Calculated properties

amorphous P10Te64Se26 / r2SCAN+rVV10 (remark: a learned potential made the glass; this method failed its lab check; its conductivities tend to be low) / thermal conductivity at 100 K from Allen-Feldman theory 0.128 W/mK / thermal conductivity at 150 K from Allen-Feldman theory 0.132 W/mK / thermal conductivity at 200 K from Allen-Feldman theory 0.134 W/mK / thermal conductivity at 250 K from Allen-Feldman theory 0.135 W/mK / thermal conductivity at 400 K from Allen-Feldman theory 0.136 W/mK / thermal conductivity at 500 K from Allen-Feldman theory 0.136 W/mK
glassy (ZrO2)0.76(HfO2)0.12(TiO2)0.12 / r2SCAN+rVV10 (remark: a learned potential made the glass; this method failed its lab check; its conductivities tend to be low) / thermal conductivity at 600 K from Allen-Feldman theory 1.19 W/mK
glassy (SiO2)0.64(MgO)0.36 / r2SCAN+rVV10 (remark: a learned potential made the glass; this method failed its lab check; its conductivities tend to be low) / thermal conductivity at 600 K from Allen-Feldman theory 1.16 W/mK
glassy Si21As46Se33 / r2SCAN+rVV10 (remark: a learned potential made the glass; this method failed its lab check; its conductivities tend to be low) / thermal conductivity at 600 K from Allen-Feldman theory 0.156 W/mK